Formula & System & Theory & Remark & Result \\
\hline
adsorbate-free Ru(0001) & F atom (bonded to C; one of 3 alike) of intact adsorbed CF3, surface concentration Γ = 0.99 nm⁻² & RPBE ΔSCF on r2SCAN+rVV10 geometries & its lab check passed, but had no case like this & F 1s core-electron binding energy (CEBE) from E$_{F}$ on a scale anchored to one measured line 685.78 eV \\
clean α-Al$_{2}$O$_{3}$(0001) surface & F atom (bonded to W, and to Al of the surface; F-W 2.22 Å, F-surface Al 1.75 Å) of intact adsorbed WF6, surface concentration Γ = 0.73 nm⁻² & PBEsol ΔSCF on r2SCAN+rVV10 geometries & its lab check passed, but had no case like this; partly dissociated, with a bond stretched by over 18%; at best metastable, as a reacted form is lower; a bond of the surface opens & E$_{B}$(F 1s) (adsorbate-free surface E$_{vac}$ = 0, calibrated to one experimental line) 691.23 eV \\
amorphous HfO2 with 6.7 OH per nm² & F atom (bonded to Cl, and to Hf of the surface) of intact adsorbed ClF3, coverage 0.84 per nm² & HSE06 ΔSCF on r2SCAN+rVV10 geometries & its lab check passed, but had no case like this; one small patch, and a learned potential made the glass; at best metastable, as a reacted form is lower; less sure, as electrons probably drifted into a level that the hole pulls down & E$_{B}$(F 1s) (adsorbate-free surface E$_{vac}$ = 0, calibrated to one experimental line) 689.00 eV \\
α-cristobalite SiO2(101) with 4.9 F per nm² & surface F atom (bonded to Si, and to Zr of the adsorbate; level with the adsorbate-free surface's top heavy atom) beside intact adsorbed ZrCl4, coverage 0.61 per nm² & HSE06 ΔSCF on r2SCAN+rVV10 geometries & its lab check passed, but had no case like this & E$_{B}$(F 1s) (adsorbate-free surface E$_{vac}$ = 0, calibrated to one experimental line) 693.68 eV \\